{"formula": "InGaZnO4 in a low-density amorphous state at 5.24 g/cm³", "case": "O atom (bonded to 2 In and 1 Ga; 3.35 Å from the defect) at an O vacancy holding one H (charge -1; as H on metal; the missing O was bonded to 1 In, 2 Ga and 1 Zn; nearest metals Zn at 1.6 Å, In at 2.0 Å, Ga at 2.3 Å, In at 3.2 Å and Ga at 3.4 Å)", "xc": "LAK on r²SCAN geometries", "remark": "such values missed their lab check; a learned potential made the glass; it may ionize in a larger cell; metals trap two of the electrons, and in HSE06 such forms are almost never as stable as charge +1", "¹⁷O quadrupolar coupling constant C_Q [MHz]": 5.75}